1. silicon (100) surface in the 2×1 reconstruction with one fluorine atom bonded to each dimer atom, surface Si atom (bonded to 3 Si, and to O of the adsorbate; 1.5 Å below the adsorbate-free surface's top heavy atom) beside reacted Si(OEt)4 (split into C6H15FO3Si (with F from the slab, with no bond to the surface) and C2H5O (on Si)), coverage = 0.85/nm2: r2SCAN ΔSCF on r2SCAN+rVV10 geometries (remark: its lab check passed, but had no case like this; other products may be lower) binding energy E$_b$ of the silicon 2p3/2 level with respect to the vacuum level of the surface without adsorbates (calibrated to one measured line) 106.18 eV, ΔBE(Si 2p3/2) vs. the substrate peak 0.64 eV, Si 2p3/2 BE shift from the substrate line (initial-state part only) 0.24 eV, final-state (screening) contribution to the Si 2p3/2 binding energy shift from the substrate line 0.40 eV
2. Si$_{0.5}$Ge$_{0.5}$(100)-2×1 with 1 ML of H (one on every dimer atom), surface Si atom (bonded to H, 2 Si and Ge, and to B of the adsorbate; 0.2 Å below the adsorbate-free surface's top heavy atom) beside intact adsorbed BH3, coverage = 0.82/nm2: r2SCAN ΔSCF on r2SCAN+rVV10 geometries (remark: its lab check passed, but had no case like this; one random arrangement of the alloy) binding energy E$_b$ of the silicon 2p3/2 level with respect to the vacuum level of the surface without adsorbates (calibrated to one measured line) 104.84 eV, ΔBE(Si 2p3/2) vs. the substrate peak 0.89 eV, Si 2p3/2 BE shift from the substrate line (initial-state part only) 0.64 eV, final-state (screening) contribution to the Si 2p3/2 binding energy shift from the substrate line 0.25 eV